At the level of a mean-field microkinetic model on optB88-vdW//rev-vdW-DF2 (worse than guessing on published processes), thermal ALD of HfSi on Si-terminated HfSi(210) (axes b < c < a) from Hf(N(CH3)2)3Cp, then SiCl4, then H2 (doses: 10 Pa for 2 s then 100 Pa for 10 s then 100 Pa for 10 s, with 5 s purges) (remark: this model missed its lab check; the model has no sink for the precursor's carbon, so any that stays limits growth; some by-products' volatility is assumed; no growth of HfSi, with solid C favoured; that may be false, as this functional puts deposition too far uphill) shows a net areal density of Hf atoms added per cycle at 100 °C of 0.00 atoms/nm², a net areal density of Si atoms added per cycle at 100 °C of 0.00 atoms/nm², a net areal density of Hf atoms added per cycle at 200 °C of 0.00 atoms/nm² and a net areal density of Si atoms added per cycle at 200 °C of 0.0092 atoms/nm².
At the level of a mean-field microkinetic model on rev-vdW-DF2 (worse than guessing on published processes), thermal ABC-type ALD of HfN (A = HfI₄, B = NH₃, C = H₂) on Hf/N-terminated HfN(100) (doses: 10 Pa for 2 s then 100 Pa for 10 s then 100 Pa for 10 s, with 5 s purges) (remark: this model missed its lab check; the model lacks some of a nitride's states, so a lack of growth may be false; no growth of HfN; that may be false, as this functional puts deposition too far uphill) shows a net areal density of Hf atoms added per cycle at 100 °C of 0.00 atoms/nm², a net areal density of N atoms added per cycle at 100 °C of 0.011 atoms/nm², a net areal density of Hf atoms added per cycle at 200 °C of 0.00 atoms/nm², a net areal density of N atoms added per cycle at 200 °C of 0.00 atoms/nm², a net areal density of Hf atoms added per cycle at 300 °C of 0.00 atoms/nm² and a net areal density of N atoms added per cycle at 300 °C of 0.00 atoms/nm².